Computed values

Calculations on La2Y2Sc2O9 in #156 with LDA yield a theoretical band gap of 2.72 eV.

With optB86b-vdW, we obtain for Al5Co2MnPtNi in Pm a net moment of 0.09 μB per atom.

With r²SCAN, we obtain for Ba2SrTi3O9 in #65 (pressure: 20 GPa) a theoretical band gap of 2.39 eV.

Calculations on ScInNb2O8 in P2 (+1.5% shear strain between [001] and [010]) with GGA-PBEsol yield a mean electron mass of 1.80 electron masses.